[PBEsol on r2SCAN+rVV10 geometries] rock-salt SrO with 8 Ba for Sr in 16 formula units, one quasi-random cell, stress-free, space group P1, pseudocubic axes a ≤ b ≤ c (remark: this method missed its lab check): optical relative permittivity parallel to a = 4.10, ε_∞ (E ∥ b) = 4.10, ε_∞ along c = 4.10
[LDA] Sr/Zr co-doped BaTiO3 perovskite (4 Sr replacing Ba and 4 Zr replacing Ti per 8 f.u.), one quasirandom arrangement, vanishing stress tensor, sp. gr. P1, pseudocubic directions labeled so that a ≤ b ≤ c (remark: the same calculation in PBEsol on the r2SCAN+rVV10 structure missed its lab check): optical relative permittivity parallel to a = 5.36, ε_∞ (E ∥ b) = 5.30, ε_∞ along c = 5.34
[PBEsol] Ge-doped rock-salt MgO (1 Ge replacing Mg, 1 Mg vacancy, 16 formula units), most stable configuration found, fully relaxed, I4/mmm symmetry, pseudocubic a ≤ b ≤ c (remark: the same calculation in PBEsol on the r2SCAN+rVV10 structure missed its lab check): optical relative permittivity parallel to a = 3.24, ε_∞ (E ∥ b) = 3.24, ε_∞ along c = 3.21
[PBEsol] 8-formula-unit perovskite BaZrO3 cell containing 2 Ta in place of Zr and 1 vacant Ba site, most stable configuration found, fully relaxed, R-3m symmetry, pseudocubic a ≤ b ≤ c (remark: the same calculation in PBEsol on the r2SCAN+rVV10 structure missed its lab check): optical relative permittivity parallel to a = 4.97, ε_∞ (E ∥ b) = 4.97, ε_∞ along c = 4.97
[LDA] Ruddlesden-Popper Ba4Hf3O10, (001) film at -2% biaxial strain, space group Cmce, the ideal Ruddlesden-Popper cell's axes a ≤ b (remark: the same calculation in PBEsol on the r2SCAN+rVV10 structure missed its lab check): optical relative permittivity parallel to a = 4.61, ε_∞ (E ∥ b) = 4.61, ε_∞ along c = 4.66
[PBEsol on r2SCAN+rVV10 geometries] TiO2/SiO2 superlattice (anatase structure, (001) orientation), 2/1 periodicity in cation planes, stress-free C2/c structure, ideal anatase frame with a ≤ b (remark: this method missed its lab check): optical relative permittivity parallel to a = 5.52, ε_∞ (E ∥ b) = 5.52, ε_∞ along c = 5.41
[LDA] BaZrO3 (perovskite, 8 f.u.) with 1 Bi-for-Ba and 1 Na-for-Ba substitutions, unstressed, most stable arrangement identified, Pm space group, pseudo-cubic notation with a ≤ b ≤ c (remark: the same calculation in PBEsol on the r2SCAN+rVV10 structure missed its lab check): optical relative permittivity parallel to a = 5.00, ε_∞ (E ∥ b) = 4.93, ε_∞ along c = 4.92
[PBEsol on r2SCAN+rVV10 geometries] SrTiO3 (perovskite, 8 f.u.) with 1 Bi-for-Sr and 1 Na-for-Sr substitutions, lowest-energy configuration found, zero stress, space group P1, pseudocubic axes with a ≤ b ≤ c (remark: this method missed its lab check; functionals give different space groups): optical relative permittivity parallel to a = 6.39, ε_∞ (E ∥ b) = 6.29, ε_∞ along c = 5.93
[LDA] anatase TiO2 with 2 Ga for Ti and 1 O vacancy in 24 formula units, lowest arrangement found, stress-free, space group Pm, the ideal anatase cell's axes a ≤ b (remark: the same calculation in PBEsol on the r2SCAN+rVV10 structure missed its lab check): optical relative permittivity parallel to a = 6.50, ε_∞ (E ∥ b) = 6.28, ε_∞ along c = 5.99
[PBEsol] Ruddlesden-Popper form of Sr4Zr3O10, epitaxial (001) film at -2% misfit strain, P21/c symmetry, axes referred to the undistorted Ruddlesden-Popper cell, a ≤ b (remark: the same calculation in PBEsol on the r2SCAN+rVV10 structure missed its lab check; the Ruddlesden-Popper cell can't hold tilts that may lower it): optical relative permittivity parallel to a = 4.48, ε_∞ (E ∥ b) = 4.48, ε_∞ along c = 4.44
[PBEsol] perovskite SrZrO3 with 1 Sc for Zr and 1 Nb for Zr in 8 formula units, lowest arrangement found, stress-free, space group P-1, pseudocubic axes a ≤ b ≤ c (remark: the same calculation in PBEsol on the r2SCAN+rVV10 structure missed its lab check): optical relative permittivity parallel to a = 4.73, ε_∞ (E ∥ b) = 4.76, ε_∞ along c = 4.78
[PBEsol] Ga-substituted rutile TiO2 with interstitial lithium (16-f.u. supercell, 1 Ga_Ti, 1 Li_i), energetically most favorable arrangement found, stress-free monoclinic cell (Cm), referred to ideal rutile axes with a ≤ b (remark: the same calculation in PBEsol on the r2SCAN+rVV10 structure missed its lab check; the rutile cell can't hold a distortion that may lower it): optical relative permittivity parallel to a = 6.58, ε_∞ (E ∥ b) = 6.57, ε_∞ along c = 8.00